Computed values

| Crystal | Space group | Theory | Bulk modulus B_0 [GPa] |
|---|---|---|---|
| NbCoCu4 | F-43m | GGA-PBEsol | 199 |